Calculated properties

rhombohedral GdBiO3 (space group R-3) by r2SCAN => formation energy -2.45 eV per atom
Eu2Pt2Cd (space group Immm) by r2SCAN => formation energy -0.90 eV per atom
cubic LuCo2Al (space group Fm-3m) by LDA => formation energy -0.43 eV per atom
monoclinic CoBC4N4 (space group C2/c) by PBEsol => formation energy 0.15 eV per atom
tetragonal YCuAs2 (space group P4/nmm) by PBE => formation energy -0.83 eV per atom
monoclinic BaCdH4 (space group P21/c) by r2SCAN => formation energy -0.23 eV per atom
NaTe (space group Pbam) by r2SCAN+rVV10 => formation energy -0.81 eV per atom; vs experiment: NaTe (phase not stated): formation enthalpy = -41.4 kcal/mol (298 K)
tetragonal chlorine pentafluoride (space group I4) by r2SCAN+rVV10 => formation energy -0.72 eV per atom